PBE gives Ga substituting for Cd in α-cadmium sulphate (on 1 of 4 sublattice sites) a unit cell dimension a of 6.605 angstrom, a b-axis lattice constant of 4.837 angstrom, a unit cell dimension c of 4.858 angstrom, a mean distance between the dopant and its 6 nearest neighbours of 2.288 angstrom and a volumetric strain based on volume per atom of -0.776 %.

r2SCAN gives Sc substituting for Ti (site 1 of 3) in WTi3Si4 (Pmm2) (on 1 of 12 sublattice sites) a unit cell dimension a of 3.031 angstrom, a b-axis lattice constant of 8.143 angstrom, a unit cell dimension c of 4.846 angstrom, a mean distance between the dopant and its 12 nearest neighbours of 2.838 angstrom and a volumetric strain based on volume per atom of 1.286 %.

PBE predicts that ordered W0.25Mo0.75 (Cmme) has a unit cell dimension a of 3.165 angstrom, a b-axis lattice constant of 4.477 angstrom, a unit cell dimension c of 17.91 angstrom, a density of 12.34 g cm⁻³, an average nearest-neighbor distance ⟨d_NN⟩ of 2.737 angstrom and a smallest interatomic separation of 2.735 angstrom.

PBEsol predicts that TeSe5 (P1) has a unit cell dimension a of 4.073 angstrom, a b-axis lattice constant of 6.627 angstrom and a unit cell dimension c of 6.655 angstrom.